Calculated properties

compound & space group & system & method & result \\
\hline
Al$_{2}$Zn$_{2}$FeMn$_{3}$ & Fmmm & - & MACE-MPA-0 (machine-learned potential) & Voigt–Reuss–Hill shear modulus 66.24 GPa; Hill-averaged Young's modulus 168.5 GPa; ν$_{VRH}$ 0.272; v$_{L}$ (polycrystal) 5.758 km/s; transverse sound velocity v$_{t}$ of the polycrystalline aggregate 3.222 km/s; Debye temperature derived from elastic moduli 452.0 K \\
GaTi$_{4}$SiC$_{2}$ & P$\bar{6}$m2 & - & PET-OMat-S (machine-learned potential) & Voigt–Reuss–Hill shear modulus 105.4 GPa; Hill-averaged Young's modulus 254.2 GPa; elastic stiffness constant C$_{11}$ 279.3 GPa; elastic stiffness constant C$_{12}$ 78.76 GPa; elastic stiffness constant C$_{13}$ 75.89 GPa; elastic stiffness constant C$_{33}$ 275.7 GPa \\
krypton & P6$_{3}$/mmc & - & MACE-MPA-0+D3(BJ) (machine-learned potential) & Voigt–Reuss–Hill shear modulus 2.06 GPa; Hill-averaged Young's modulus 5.02 GPa; energy relative to fcc 1.17 meV atom⁻¹; ν$_{VRH}$ 0.217 \\
AuSb$_{3}$O$_{6}$ & P2/m & - & GGA-PBEsol & Voigt–Reuss–Hill shear modulus 24.37 GPa; Hill-averaged Young's modulus 66.41 GPa; ν$_{VRH}$ 0.363; v$_{L}$ (polycrystal) 3.913 km/s; transverse sound velocity v$_{t}$ of the polycrystalline aggregate 1.816 km/s; Debye temperature derived from elastic moduli 248.1 K \\
ZnCa$_{3}$O & Pm$\bar{3}$m & - & PET-OMat-S (machine-learned potential) & Voigt–Reuss–Hill shear modulus 22.78 GPa; Hill-averaged Young's modulus 58.54 GPa; elastic stiffness constant C$_{11}$ 61.40 GPa; elastic stiffness constant C$_{12}$ 37.46 GPa; elastic stiffness constant C$_{44}$ 34.98 GPa; ν$_{VRH}$ 0.285 \\
LaAuO3 & Pm-3m & - & SevenNet-l3i5 (machine-learned potential) & Voigt–Reuss–Hill shear modulus 42.03 GPa; Hill-averaged Young's modulus 118.3 GPa; elastic stiffness constant C$_{11}$ 368.9 GPa; elastic stiffness constant C$_{12}$ 134.3 GPa; elastic stiffness constant C$_{44}$ 17.56 GPa; ν$_{VRH}$ 0.407 \\
MgGeH6 & R-3 & - & SevenNet-l3i5 (machine-learned potential) & Voigt–Reuss–Hill shear modulus 15.38 GPa; Hill-averaged Young's modulus 36.58 GPa; elastic stiffness constant C$_{11}$ 35.55 GPa; elastic stiffness constant C$_{12}$ 3.32 GPa; elastic stiffness constant C$_{13}$ 14.26 GPa; elastic stiffness constant C$_{33}$ 49.60 GPa \\
CuFe$_{2}$Zr$_{3}$ & P4/mmm & - & MACE-MPA-0 (machine-learned potential) & Voigt–Reuss–Hill shear modulus 38.33 GPa; Hill-averaged Young's modulus 103.9 GPa; elastic stiffness constant C$_{11}$ 186.8 GPa; elastic stiffness constant C$_{12}$ 70.29 GPa; elastic stiffness constant C$_{13}$ 96.26 GPa; elastic stiffness constant C$_{33}$ 175.9 GPa \\
quaternary Heusler SnCoRhMn & - & - & MACE-MPA-0 (machine-learned potential) & Voigt–Reuss–Hill shear modulus 54.50 GPa; Hill-averaged Young's modulus 148.1 GPa; elastic stiffness constant C$_{11}$ 202.1 GPa; elastic stiffness constant C$_{12}$ 159.9 GPa; elastic stiffness constant C$_{44}$ 100.6 GPa; ν$_{VRH}$ 0.358 \\
Nb3Cu & P4/nmm & - & PET-OMat-S (machine-learned potential) & Voigt–Reuss–Hill shear modulus 24.53 GPa; Hill-averaged Young's modulus 70.04 GPa; elastic stiffness constant C$_{11}$ 208.5 GPa; elastic stiffness constant C$_{12}$ 144.4 GPa; elastic stiffness constant C$_{13}$ 123.8 GPa; elastic stiffness constant C$_{33}$ 249.5 GPa \\
Sn$_{2}$Sc$_{2}$O$_{7}$ & C2/m & - & GGA-PBEsol & Voigt–Reuss–Hill shear modulus 38.57 GPa; Hill-averaged Young's modulus 104.2 GPa; ν$_{VRH}$ 0.351; v$_{L}$ (polycrystal) 6.036 km/s; transverse sound velocity v$_{t}$ of the polycrystalline aggregate 2.893 km/s \\
HgK$_{2}$Se$_{2}$ & C2/m & - & PET-OMat-S (machine-learned potential) & Voigt–Reuss–Hill shear modulus 5.00 GPa; Hill-averaged Young's modulus 13.14 GPa; ν$_{VRH}$ 0.315; v$_{L}$ (polycrystal) 2.249 km/s; transverse sound velocity v$_{t}$ of the polycrystalline aggregate 1.168 km/s; Debye temperature derived from elastic moduli 114.2 K \\
Al$_{4}$NiCoRu$_{2}$ & P4mm & - & PET-OMat-S (machine-learned potential) & Voigt–Reuss–Hill shear modulus 95.57 GPa; Hill-averaged Young's modulus 242.7 GPa; elastic stiffness constant C$_{11}$ 257.6 GPa; elastic stiffness constant C$_{12}$ 135.5 GPa; elastic stiffness constant C$_{13}$ 125.3 GPa; elastic stiffness constant C$_{33}$ 297.1 GPa \\
CoPtNi2Ag4 & I4mm & - & PET-OMat-S (machine-learned potential) & Voigt–Reuss–Hill shear modulus 39.46 GPa; Hill-averaged Young's modulus 107.3 GPa; elastic stiffness constant C$_{11}$ 158.4 GPa; elastic stiffness constant C$_{12}$ 126.0 GPa; elastic stiffness constant C$_{13}$ 109.0 GPa; elastic stiffness constant C$_{33}$ 152.2 GPa \\
Al$_{3}$Rh$_{4}$Sc & Pmmm & - & PET-OMat-S (machine-learned potential) & Voigt–Reuss–Hill shear modulus 82.97 GPa; Hill-averaged Young's modulus 214.9 GPa; ν$_{VRH}$ 0.295; v$_{L}$ (polycrystal) 6.047 km/s; transverse sound velocity v$_{t}$ of the polycrystalline aggregate 3.260 km/s; Debye temperature derived from elastic moduli 446.5 K \\
SnCrMn$_{2}$S$_{6}$ & R3 & - & SevenNet-0 (machine-learned potential) & Voigt–Reuss–Hill shear modulus 22.89 GPa; Hill-averaged Young's modulus 58.48 GPa; elastic stiffness constant C$_{11}$ 84.18 GPa; elastic stiffness constant C$_{12}$ 36.00 GPa; elastic stiffness constant C$_{13}$ 25.70 GPa; elastic stiffness constant C$_{33}$ 59.94 GPa \\
AgCu$_{4}$Ir & P3m1 & - & MACE-MPA-0 (machine-learned potential) & Voigt–Reuss–Hill shear modulus 49.30 GPa; Hill-averaged Young's modulus 132.7 GPa; elastic stiffness constant C$_{11}$ 241.2 GPa; elastic stiffness constant C$_{12}$ 140.7 GPa; elastic stiffness constant C$_{13}$ 81.24 GPa; elastic stiffness constant C$_{33}$ 216.5 GPa \\
Zr2Sn2FeCo & P4212 & - & PET-OMat-S (machine-learned potential) & Voigt–Reuss–Hill shear modulus 62.62 GPa; Hill-averaged Young's modulus 157.9 GPa; elastic stiffness constant C$_{11}$ 183.5 GPa; elastic stiffness constant C$_{12}$ 44.43 GPa; elastic stiffness constant C$_{13}$ 84.03 GPa; elastic stiffness constant C$_{33}$ 214.6 GPa \\
PbCdCs$_{2}$O$_{4}$ & P$\bar{1}$ & - & MACE-MPA-0 (machine-learned potential) & Voigt–Reuss–Hill shear modulus 28.32 GPa; Hill-averaged Young's modulus 74.68 GPa; frequency of the highest optical mode at Γ in the computed cell 464.2 cm^-1; relative energy vs. P2/m ordering -3.970 meV atom⁻¹; ν$_{VRH}$ 0.319; v$_{L}$ (polycrystal) 3.842 km/s \\
ZrMgS$_{2}$ & P6$_{3}$/mmc & lattice fixed to that of MgZrSe$_{2}$ & MACE-MPA-0+D3(BJ) (machine-learned potential) & Voigt–Reuss–Hill shear modulus 31.63 GPa; Hill-averaged Young's modulus 77.37 GPa; elastic stiffness constant C$_{11}$ 83.31 GPa; elastic stiffness constant C$_{12}$ 20.07 GPa; elastic stiffness constant C$_{13}$ 22.04 GPa; elastic stiffness constant C$_{33}$ 133.6 GPa \\
Ba$_{3}$GeO & Pm$\bar{3}$m & - & r²SCAN & Voigt–Reuss–Hill shear modulus 27.72 GPa; Hill-averaged Young's modulus 68.17 GPa; elastic stiffness constant C$_{11}$ 82.81 GPa; elastic stiffness constant C$_{12}$ 21.64 GPa; elastic stiffness constant C$_{44}$ 25.96 GPa; ν$_{VRH}$ 0.230 \\
MoZnBa$_{2}$O$_{6}$ & Fm$\bar{3}$m & - & DFT-LDA & Voigt–Reuss–Hill shear modulus 67.90 GPa; Hill-averaged Young's modulus 177.9 GPa; elastic stiffness constant C$_{11}$ 213.4 GPa; elastic stiffness constant C$_{12}$ 127.1 GPa; elastic stiffness constant C$_{44}$ 92.04 GPa \\
GaCr$_{6}$P & Pm$\bar{3}$ & - & SevenNet-l3i5 (machine-learned potential) & Voigt–Reuss–Hill shear modulus 69.71 GPa; Hill-averaged Young's modulus 192.5 GPa; elastic stiffness constant C$_{11}$ 387.6 GPa; elastic stiffness constant C$_{12}$ 209.9 GPa; elastic stiffness constant C$_{44}$ 59.23 GPa; ν$_{VRH}$ 0.381 \\
SnCu$_{3}$CdMg & P6$_{3}$mc & lattice fixed to that of MgCdCu$_{3}$Ga & PET-OMAD-S (machine-learned potential) & Voigt–Reuss–Hill shear modulus 41.42 GPa; Hill-averaged Young's modulus 113.9 GPa; elastic stiffness constant C$_{11}$ 205.6 GPa; elastic stiffness constant C$_{12}$ 110.6 GPa; elastic stiffness constant C$_{13}$ 121.6 GPa; elastic stiffness constant C$_{33}$ 261.4 GPa \\